Formula; Space group; Case; Theory; Remark; Result
(Ca, Nb) co-doped monoclinic Hf0.5Zr0.5O2 (P21/c) with 6.25% Ca and 12.5% Nb on the cation sites; -; relaxed lattice parameters and positions (zero stress), one Hf13Zr13Nb4Ca2O64 SQS, no configurational averaging; r2SCAN meta-GGA; not checked against measurements; "shortest edge of the pseudocubic cell 5.131 Å; middle edge of the pseudocubic cell 5.205 Å; longest edge of the pseudocubic cell 5.304 Å"
the gas-phase ion-pair formation e⁻ + VOBr → VO⁺ + Br⁻ + e⁻; -; -; CCSD(T)//ωB97X-D3(BJ); "not checked against measurements; some of this molecule's thresholds have a large triples correction"; thermochemical threshold energy at 0 K 7.85 eV
bare (110)-oriented molybdenum surface; -; "Si atom (in Cl3Si; bonded to 3 Cl, and to 2 Mo of the surface) of the adsorbed product of the step SiCl4 → SiCl3* + Cl*, surface coverage 0.89 nm⁻²"; RPBE ΔSCF on r2SCAN+rVV10 geometries; "its lab check passed, but had no case like this; the product may have lower forms"; core-level Si 2p3/2 binding energy (from the Fermi level, calibrated to one measured line) 101.12 eV
reaction Ni(acac)2* + H* → Ni(acac)* + Hacac* on Si-terminated NiSi2(111); -; Hacac: acetylacetone (enol), acac: acetylacetonate; rev-vdW-DF2; this method puts whole depositions too far uphill; reaction energy (each species adsorbed separately) -1.50 eV
bare Rh(111); -; "surface Rh atom (bonded to 9 Rh, and to Si of the adsorbate; 0.1 Å above the adsorbate-free surface's top heavy atom) beside reacted SiMeCl3 (split into CH3Cl2Si (on Rh) and Cl (on Rh)), coverage 1.01 per nm²"; r2SCAN on r2SCAN+rVV10 geometries; other products may be lower; "Bader charge of Rh (ground state) -0.57 e; Bader charge of Rh (with the core hole, counting its charge) -0.60 e"
HfPtSi; Pnma; r2SCAN structure, axes b < a < c; r2SCAN + Boltzmann transport with a constant mean free path; "not checked against measurements; its Fermi surface is small, so slight doping could change this greatly"; "transverse orbital magnetoresistance Δρ/ρ (averaged over three axes, with field times mean free path at 100 T nm) 5.7 %; transverse orbital magnetoresistance Δρ/ρ (averaged over three axes, with field times mean free path at 1000 T nm) 180 %; longitudinal orbital magnetoresistance Δρ/ρ (averaged over three axes, with field times mean free path at 100 T nm) 1.4 %; longitudinal orbital magnetoresistance Δρ/ρ (averaged over three axes, with field times mean free path at 1000 T nm) 18 %"
gas-phase reaction SeH(iBu) → SeH2 + Me2C=CH2; -; -; ωB97M(2)//PBE0-D3(BJ); not checked against measurements; activation enthalpy at 298 K (one step) 274.7 kJ/mol
wurtzite AlN with Zn on 8.33% of the cation sites and Ti on 8.33% of the cation sites; -; (0001) film at 0% biaxial strain, one quasi-random Al40Zn4Ti4N48 cell; r2SCAN+rVV10; -; "volume per cation site 21.26 Å³; c/a ratio 1.590; mean internal parameter u 0.3836; mean in-plane stress (positive if tensile) 0.0 GPa"
amorphous mixed oxide of indium, gallium and zinc in the atomic proportions 2:3:1; -; "Ga atom (bonded to 4 O; 3.37 Å from the defect) at an O vacancy holding one H (charge -1; as H on metal; the missing O was bonded to 1 In, 2 Ga and 1 Zn; nearest metals Zn at 1.5 Å, Ga at 1.8 Å, Ga at 2.1 Å, Zn at 2.6 Å and In at 3.6 Å)"; HSE06 on r2SCAN geometries; "such values missed their lab check; a learned potential made the glass; metals trap two of the electrons, and in HSE06 such forms are almost never as stable as charge +1"; quadrupole coupling C_Q of ⁷¹Ga -15.1 MHz
amorphous Si3N4 with 4.3 NH2 and 4.3 NH per nm²; -; "reaction N-H* + MoCl5 → N-MoCl4* + HCl at a full inhibitor layer of benzoic acid (bound by PhCOOH + NH2* → C7H5O2* + NH3; 4.3 per nm²), less one molecule per cell,, 1.16 nm² cell"; HSE06-D3(BJ)//r2SCAN+rVV10; "not checked against measurements; its edge-sharing tetrahedra may be unusually reactive; one patch of a glass that a learned potential made; the slab has a lower form"; "transition-state energy (relative to the separated reactants) 1.20 eV; shift of the transition-state energy by the inhibitor (inhibited less uninhibited surface, each at its best site) 2.46 eV; reaction energy (from the separated reactants to the adsorbed products) 0.74 eV; reaction energy (from the separated reactants to the separated products) -0.22 eV"
baddeleyite-type HfO2; -; In_Hf-V_O, charge +2, spin 1/2, on the O site with 3 Hf at a mean 2.08 Å, about C1 symmetry, nucleus: O with 3 Hf at 2.04 to 2.20 Å, 2.5 Å from the atom with the most spin; DD-PBE0 on HSE06 geometries; -; "isotropic ¹⁷O hyperfine coupling a -23.5 MHz; axial ¹⁷O hyperfine coupling b (A∥ = a + 2b) -23.4 MHz; quadrupole coupling eQVzz/h of ¹⁷O -2.63 MHz; net spin on the atom (in its Voronoi cell) 0.139 electrons"
gas-phase dissociation Co(NH2)(chd) → Co(NH2) + chd; -; chd: 1,3-cyclohexadiene; ωB97M-V//ωB97X-D3(BJ); "not checked against measurements; a ground state's spin is unsure; spin-contaminated"; bond dissociation energy at 0 K 1.70 eV